Computed values

HSE06 run on AlN, H–C complex (Hᵢ–C_N), charge -1, spin 1/2, about Cs symmetry, nucleus: Al with 1 H at 1.80 Å, 3 N at 1.92 Å and 1 C at 1.96 Å, 1.8 Å from the atom with the most spin (remark: this charge is never the stable one; the isotropic part lacks core polarization) finished: principal ²⁷Al hyperfine value (smallest in size) = 8.68 MHz, principal ²⁷Al hyperfine value (middle in size) = 9.17 MHz, principal ²⁷Al hyperfine value (largest in size) = 18.1 MHz
HSE06 run on sapphire (Al₂O₃), vacancy–Ge complex (V_O–Ge_Al), charge -2, spin 1/2, about C1 symmetry, nucleus: Al with 5 O at 1.78 to 2.19 Å, 2.36 Å from the atom with the most spin (remark: the isotropic part lacks core polarization) finished: principal ²⁷Al hyperfine value (smallest in size) = 92.9 MHz, principal ²⁷Al hyperfine value (middle in size) = 93.4 MHz, principal ²⁷Al hyperfine value (largest in size) = 111 MHz